Calculated properties

Formula; Symmetry; Case; Functional; Remark; Result
sapphire (aluminum oxide); -; arsenic at the aluminum position (As_Al), charge -1, spin 1/2, about C3 symmetry, nucleus: As with 3 O at 1.98 Å, part of the defect and with the most spin; r²SCAN on HSE06 geometries; -; "quadrupole coupling eQVzz/h of ⁷⁵As -376 MHz; net spin on the atom (in its Voronoi cell) 0.640 electrons"
alpha-gallium nitride; -; arsenic at the nitrogen position paired with a vacancy on the nitrogen sublattice (As_N–V_N), charge 0, spin 1/2, about Cs symmetry, nucleus: As with 4 Ga at 2.27 to 2.31 Å, part of the defect, 3.56 Å from the atom with the most spin; PBEsol on HSE06 geometries; -; "quadrupole coupling eQVzz/h of ⁷⁵As 47.0 MHz; net spin on the atom (in its Voronoi cell) -0.002 electrons"
zinc-blende gallium arsenide; F4̄3m, cubic; vacancy on the arsenic sublattice (V_As), charge 0, spin 1/2, about Cs symmetry, nucleus: As with 4 Ga at 2.44 to 2.51 Å, 5.99 Å from the atom with the most spin, mean of 2 alike; DD-PBE0 on HSE06 geometries; this charge is never the stable one; "quadrupole coupling eQVzz/h of ⁷⁵As -23.2 MHz; net spin on the atom (in its Voronoi cell) 0.025 electrons"
4H-silicon carbide; P6₃mc, hexagonal; arsenic at the silicon position paired with a vacancy on the carbon sublattice (As_Si–V_C), 4H polytype, charge +2, spin 1/2, on the hexagonal site of C and the hexagonal site of Si, about C3v symmetry, nucleus: As with 3 C at 1.95 Å, part of the defect and with the most spin; HSE; -; "quadrupole coupling eQVzz/h of ⁷⁵As -74.8 MHz; field-gradient asymmetry η 0.00; net spin on the atom (in its Voronoi cell) 0.225 electrons; net s spin on the atom (in its PAW sphere) 0.053 electrons; net p spin on the atom (in its PAW sphere) 0.122 electrons; net d spin on the atom (in its PAW sphere) -0.001 electrons"
diamond cubic silicon; -; substitutional arsenic impurity paired with a monovacancy (As_Si–V_Si), charge 0, spin 1/2, about Cs symmetry, nucleus: As with 3 Si at 2.40 to 2.41 Å, part of the defect, 3.75 Å from the atom with the most spin; PBEsol on HSE06 geometries; -; "quadrupole coupling eQVzz/h of ⁷⁵As -75.9 MHz; net spin on the atom (in its Voronoi cell) 0.013 electrons"
alpha-quartz silica; -; arsenic at the silicon position paired with boron at the silicon position (As_Si–B_Si), charge +1, spin 1/2, about C1 symmetry, nucleus: As with 4 O at 1.66 to 1.68 Å, part of the defect, 3.92 Å from the atom with the most spin; HSE; HSE06, which gave the structure, may spread the hole too far; "quadrupole coupling eQVzz/h of ⁷⁵As -36.3 MHz; field-gradient asymmetry η 0.61; net spin on the atom (in its Voronoi cell) -0.001 electrons"